First-principles data

MoS₄Se₄W₃ (P3m1, trigonal), biaxially strained by -1% in the (0001) plane by PET-OMat-S+D3(BJ) (machine-learned potential) → volume 18.4 Å³/atom
Ba₃O₉Ti₂Zr (Cmm2, orthorhombic), biaxially strained by -0.8% in the (100) plane by r²SCAN → volume 13.5 Å³/atom